DFT results

TaNbP2 in Imm2, orthorhombic, (100) surface, 8.3 Å film
functional: PBEsol
average distance from each atom to its closest neighbor: 2.461 Å
distance between the top and bottom atomic planes of the slab: 6.630 Å
closest atom–atom distance: 2.378 Å

rock-salt SnSe in Fm-3m, (001) surface, 15.0 Å film
functional: r2SCAN
average distance from each atom to its closest neighbor: 2.845 Å
distance between the top and bottom atomic planes of the slab: 11.84 Å
closest atom–atom distance: 2.804 Å

SnO2, (110)-cut slab, about 7 Å thick, with Nb for the outermost Sn
functional: PBE
average distance from each atom to its closest neighbor: 1.948 Å
thickness t measured between outermost atomic centres: 6.693 Å
first-neighbor distance from a substitutional site to the film's host atoms: 1.847 Å

W in Im-3m, (111) surface, 3.6 Å film
functional: PBEsol
average distance from each atom to its closest neighbor: 2.489 Å
distance between the top and bottom atomic planes of the slab: 2.322 Å
closest atom–atom distance: 2.322 Å